a learned potential, Reuss's bound at 300 K, on a structure that the potential relaxed and DFT didn't gives Ti3IrO in Cmcm a KR (300 K, MLIP) of 198.1 GPa.

a learned potential, Reuss's bound at 300 K, on a structure that the potential relaxed and DFT didn't predicts that monoclinic K2TeBr6 in P21/c has a KR (300 K, MLIP) of 10.8 GPa.

a learned potential, Reuss's bound at 300 K, on a structure that the potential relaxed and DFT didn't predicts that Sr12Zn2Co6O25 in C2/m has a KR (300 K, MLIP) of 107.2 GPa.

a learned potential, Reuss's bound at 300 K, on a structure that the potential relaxed and DFT didn't gives ordered YTe0.5S0.5 in R3m a KR (300 K, MLIP) of 82.5 GPa.

a learned potential, Reuss's bound at 300 K, on a structure that the potential relaxed and DFT didn't gives Li4Ni3Co(PO4)4 in Pm a KR (300 K, MLIP) of 106.4 GPa.

a learned potential, Reuss's bound at 300 K, on a structure that the potential relaxed and DFT didn't predicts that MgAl2O4 spinel has a KR (300 K, MLIP) of 199.1 GPa. Experimentally, MgAl2O4 (Fd-3m) has a bulk modulus of 194 GPa (300 K).

a learned potential, Reuss's bound at 300 K, on a structure that the potential relaxed and DFT didn't gives BaCu2O2 in I4_1/amd a KR (300 K, MLIP) of 69.9 GPa.